Computed values

Compound, Symmetry, Theory, Remark, Result
WS2, "P2_1/c, No. 14", PBEsol, -, shortest bond length from S to its first coordination sphere 2.326 Å
MgZn5S6, "Cm, No. 8", PBE, -, shortest bond length from S to its first coordination sphere 2.346 Å; distance from S to its farthest first-shell neighbor 2.450 Å
WReS2Se2, "Pm, No. 6", PBE+D3(BJ), -, shortest bond length from S to its first coordination sphere 2.363 Å; distance from S to its farthest first-shell neighbor 2.443 Å
NiPS3, C2/m, PBE+D3(BJ), not the ground state, shortest bond length from S to its first coordination sphere 2.046 Å; distance from S to its farthest first-shell neighbor 2.050 Å
MoCrO3S3, Pm, PBE+D3(BJ), -, shortest bond length from S to its first coordination sphere 2.000 Å; distance from S to its farthest first-shell neighbor 2.148 Å
HfPtS4, "P2/m, No. 10", PBE+D3(BJ), -, shortest bond length from S to its first coordination sphere 2.419 Å; distance from S to its farthest first-shell neighbor 2.542 Å
Ag6GeCrS8, Pm, PBEsol, -, shortest bond length from S to its first coordination sphere 2.084 Å; distance from S to its farthest first-shell neighbor 2.497 Å
GeBiGaS4, "I-4m2, No. 119", PBE, doubtful, shortest bond length from S to its first coordination sphere 2.373 Å
Hf2ZrS6, "C2/m, No. 12", PBE+D3(BJ), -, shortest bond length from S to its first coordination sphere 2.538 Å; distance from S to its farthest first-shell neighbor 2.559 Å
Ge8SSe7, "Cm, No. 8", rev-vdW-DF2, -, shortest bond length from S to its first coordination sphere 2.447 Å; distance from S to its farthest first-shell neighbor 2.483 Å
SrCuOS, "Pm, No. 6", LDA, -, shortest bond length from S to its first coordination sphere 2.139 Å; distance from S to its farthest first-shell neighbor 2.575 Å
Pb6S3SeTe2, "P2/m, No. 10", PBE, -, shortest bond length from S to its first coordination sphere 2.989 Å; distance from S to its farthest first-shell neighbor 3.110 Å